[r²SCAN+rVV10] Sb2SiSe5 in C2/m: formation energy = -0.3 eV/atom
[DFT (r2SCAN)] Ag3BaP in No. 194: formation energy = -0.2 eV/atom
[DFT (r2SCAN)] Ga4Si in P2/c: formation energy = 0.0 eV/atom
[DFT (r2SCAN)] MgVCrCuZnSn in Cmcm: formation energy = -0.1 eV/atom
[DFT (r2SCAN)] ReTi2O6 in No. 14: formation energy = -2.7 eV/atom
[r²SCAN+rVV10] VSBr in No. 59: formation energy = -1.2 eV/atom
[r²SCAN+rVV10] InScSb2 in No. 6: formation energy = -0.6 eV/atom
[DFT (r2SCAN)] Ir2O3F in No. 12: formation energy = -1.0 eV/atom
[DFT (r2SCAN)] TaYSrBaO6 in No. 86: formation energy = -3.5 eV/atom
[DFT (r2SCAN)] Mn2V2C3 in No. 63: formation energy = -0.2 eV/atom
[r²SCAN+rVV10] IrSb2O5 in No. 59: formation energy = -1.1 eV/atom
[DFT (r2SCAN)] CoSr4N3 in No. 139: formation energy = -0.6 eV/atom
[DFT (r2SCAN)] IrCoMn6 in No. 139: formation energy = -0.2 eV/atom
[DFT (r2SCAN)] Ba3As2 in No. 164, NM calculation: formation energy = -1.3 eV/atom
[r²SCAN+U] TiZrO3 in No. 2: formation energy = -3.2 eV/atom
[DFT (r2SCAN)] Mo2CrNi3Si3 in Pnma: formation energy = -0.5 eV/atom
[DFT (r2SCAN)] SrBa3O3 in No. 194: formation energy = -2.3 eV/atom
[DFT (r2SCAN)] Ba2SnGeO6 in P21/c: formation energy = -2.4 eV/atom
[DFT (r2SCAN)] TiMgLaN3 in No. 63: formation energy = -1.2 eV/atom
[r²SCAN+rVV10] ScSbS3 in No. 62: formation energy = -1.2 eV/atom
[r²SCAN+U] Fe17K13O32 in No. 82: formation energy = -1.7 eV/atom
[DFT (r2SCAN)] Ti4PdN3 in No. 194: formation energy = -1.6 eV/atom
[DFT (r2SCAN)] Mo4AlN5 in No. 63: formation energy = -0.5 eV/atom
[DFT (r2SCAN)] Rh5Fe3Si2 in No. 127: formation energy = -0.3 eV/atom
[r²SCAN+rVV10] MnCoSe3 in No. 182: formation energy = -0.5 eV/atom
[r²SCAN+rVV10] Ag4NiTe4 in P21/c: formation energy = -0.1 eV/atom
[r²SCAN+rVV10] GeMoSe5 in No. 1: formation energy = -0.4 eV/atom
[r²SCAN+rVV10] ScSb3S6 in No. 62: formation energy = -0.8 eV/atom
[r²SCAN+rVV10] Zn2ZrTiTe6 in Pm: formation energy = -0.7 eV/atom
[DFT (r2SCAN)] CaBi2SiO6 in Pnma: formation energy = -2.3 eV/atom
[r²SCAN+rVV10] CuNiFeKrS4 in P21/c: formation energy = -0.4 eV/atom
[r²SCAN+U] MoCuF5 in No. 15: formation energy = -2.4 eV/atom